DFT results

## Ba2TiSnO6 (space group P4/mmm), -1.6% biaxial strain in the (100) plane
PET-OMat-S (machine-learned potential) results
volume: 14 Å³/atom

## Ga2Sn2O5 (space group P-3m1)
rev-vdW-DF2 results
volume: 13 Å³/atom

## WMoSi4 (space group I41/amd)
MACE-MPA-0 (machine-learned potential) results
volume: 14 Å³/atom

## Rh4Nb2TaTi (space group Amm2)
PBEsol results
volume: 15 Å³/atom